formula  space group  case  functional  remark  result  experiment
BeZnSTe  #8  -  PET-OMat-S (machine-learned potential)  -  average volume per atom 21.2 Å3/atom  -
TlGaSeTe  -  arsenic at the tellurium position (As_Te) in a sheet, with 11.1% arsenic  PBE+D3(BJ)  doubtful  work function 4.70 eV  -
CdHg4Se4Te  #44  thallium at the mercury position (Tl_Hg) (site 4 of 4), 1 in every 12 substituted  r2SCAN  -  calculated energy separation between the highest filled and lowest empty states 0.000 eV  -
Hf2ZrTiN4  P2/m  neutral Hf vacancy (site 2 of 2), 32-atom cell  r2SCAN  -  average DOS within approximately ±0.4 eV of the Fermi level 0.319 states/eV per atom  -
GaAl2  #15  (001) facet, film thickness 11.5 Å  PBE+D4  -  work function 4.12 eV  -
D0a TaNi3  -  (100) facet, film thickness 6.4 Å  SevenNet-l3i5 (machine-learned potential)  -  specific surface energy 1.65 J/m²  -
TiC2O6  #21  -  PBEsol+U  -  electron effective mass m* 2.12 m_0  -
TiNbRu4Al2  R-3m  -  PBE  doubtful  average DOS within approximately ±0.4 eV of the Fermi level 0.467 states/eV per atom  -
TaNbCN  #8  (010) facet, film thickness 9.0 Å  r2SCAN  doubtful: it includes the strain energy of another functional's geometry  specific surface energy 2.86 J/m²  -
chalcopyrite CuGaS2  I-42d  neutral Cu interstitial, 32-atom cell, from the pure elements  r2SCAN  -  energy of formation 2.89 eV  -
rhombohedral BN  -  neutral nitrogen-site vacancy (V_N), supercell of 32 atoms, under boron-rich conditions  LDA  doubtful: it includes the strain energy of another functional's geometry  energy of formation 5.42 eV  -
NiCu3  R-3m  (11-20) surface, 7.4 Å film  EAM (force field)  -  specific surface energy 2.41 J/m²  -
GaAlNP  #156  (11-20) facet, film thickness 3.5 Å  PBE+D4  doubtful: it includes the strain energy of another functional's geometry  specific surface energy 0.69 J/m²  -
Ga2AlP2Sb  #156  -  PBE+D3(BJ)  -  calculated energy separation between the highest filled and lowest empty states 0.000 eV  -
LiSr3IrO6  #167  -  LDA  -  magnetization M 0.12 μB per atom  -
PdSeS  P21/c  neutral S vacancy, 24-atom cell  HSE06  -  calculated widest DOS gap near the Fermi level E_F 0.525 eV; calculated energy separation between the highest filled and lowest empty states 0.525 eV  undoped PdSeS (PdS2 type): band gap 0.65 eV
Ga2SeS  #31  -  PBE  -  average volume per atom 25.6 Å3/atom  -
MnPSe3  #12  ultrathin sheet, 1L nanosheet  rev-vdW-DF2  -  work function 5.03 eV  -
AlGa3P3As  #38  -  PET-OMat-S (machine-learned potential)  -  mixing energy relative to Ga4P3As and Al4P3As in the Amm2 structure -3.286 meV atom⁻¹  -
HfGeO4  I-4m2  (100) surface, 5.7 Å film  HSE06@PBE  -  calculated minimum direct band gap 4.436 eV  -
rock-salt ZrN  #225  (001) facet, film thickness 9.2 Å  vdW-DF  -  average DOS within approximately ±0.2 eV of the Fermi level 0.428 states/eV per atom  -
PtFe3  -  (111)-oriented slab, approx. thickness 8 Å, Pd instead of the outermost Pt  PBEsol  -  magnetization M 2.13 μB per atom  -
ZnCl2  Pna21  (100) surface, 12.8 Å film  LDA  doubtful: it includes the strain energy of another functional's geometry  specific surface energy 0.39 J/m²  -
Sb4S3Te3  -  tin at the antimony position (Sn_Sb) (site 2 of 2) in a sheet, 1 in every 8 substituted  PBE+D3  doubtful  work function 5.08 eV  -
W4GaS8  #216  (001) facet, film thickness 9.8 Å  PBE  -  mean NN distance 2.335 Å; film thickness measured between the outermost atomic centers 7.663 Å; minimum interatomic distance 2.292 Å  -
NaIO2F2  #63  mercury at the sodium position (Hg_Na), 1 in every 4 substituted  LAK  doubtful  total spin magnetic moment of the cell 1 μB  -
SnSb2Te4  -  neutral tellurium-on-tin antisite (Te_Sn) in a sheet, supercell of 28 atoms  PBEsol  -  thickness between the outermost atoms 11.12 Å; mean radial displacement of the defect's first coordination shell (positive outward) 0.037 Å; largest displacement magnitude among host-lattice atoms 0.245 Å  -
rock-salt SnSb  Fm-3m  (110) surface, 12.9 Å film  PBEsol  -  average DOS within approximately ±0.2 eV of the Fermi level 0.432 states/eV per atom  -
face-centered cubic Au  -  neutral nitrogen interstitial (N_i), 27-atom cell, chemical potentials of the pure elements  SevenNet-l3i5 (machine-learned potential)  -  energy of formation 3.60 eV  -
BiSb3S3Te3  -  Sn substituting for Sb (site 2 of 3) in a sheet, 1 in 6  r2SCAN  -  cell parameter a 4.145 Å; unit-cell parameter b 7.264 Å; thickness between the outermost atoms 7.025 Å; average distance from the dopant site to its 6 nearest neighbors 2.891 Å; ΔA_atom/A_atom 0.736 %  -
Pt3Se4S2  #146  -  PBE+D3(BJ)  doubtful  average DOS within approximately ±0.2 eV of the Fermi level 0.180 states/eV per atom  -
Li2Sn5  #127  -  r2SCAN  -  average DOS within approximately ±0.4 eV of the Fermi level 0.305 states/eV per atom  -